Q: What does PBEsol on HSE06 geometries give for As on Ga's site next to interstitial H in zinc-blende GaAs (F-43m) (charge 0, spin 1/2, about C3v symmetry) (remark: this charge is never the stable one)?
A: The net spin on all the As atoms is 0.81 electrons, the net spin on all the Ga atoms is 0.17 electrons and the net spin on all the H atoms is 0.01 electrons.